crystal & space group & method & remark & result & lab value \\
\hline
AlPO$_{4}$ & Cc, no. 9 & HSE06 & - & computed band gap E$_{g}$ 7.6 eV & AlPO4 (phase not stated): optical gap 8.1 eV \\
ThU$_{3}$B$_{8}$ & P6/mmm, no. 191 & r²SCAN & the magnetic order is undecided & largest atomic magnetic moment 1.08 μ_B; μ_0M_s 0.00 T; abs(P(E$_{F}$)) 0.0 %; E(lowest non-FM order) − E(FM) -3 meV per magnetic atom & - \\
NaPb$_{2}$NdS$_{4}$ & P4/mmm, no. 123 & HSE06 & 4f levels left out & computed E$_{g}$^dir 0.86 eV & - \\
MgInN & P4/nmm, no. 129 & r2SCAN+rVV10 & - & integrated solar absorptance A$_{sol}$ of an optically flat surface 44 %; quasi-static Q$_{LSPR}$ (−ε$_{1}$/ε$_{2}$) at 633 nm 0.13; reflectivity at 633 nm 57 % & - \\